rVV10 run on Sn2ZrS6 (space group R-3) finished: second-order elastic constant C33 = 32.96 GPa, second-order elastic constant C44 = 8.60 GPa, νH = 0.280
DFT-r2SCAN run on Pt3BaSi (space group P4/nmm) finished: second-order elastic constant C33 = 190.1 GPa, second-order elastic constant C44 = 57.18 GPa, νH = 0.326, longitudinal wave velocity of the polycrystalline aggregate = 3.909 km s⁻¹, aggregate shear-wave velocity VS = 1.984 km s⁻¹, θD from the mean sound velocity = 244.8 K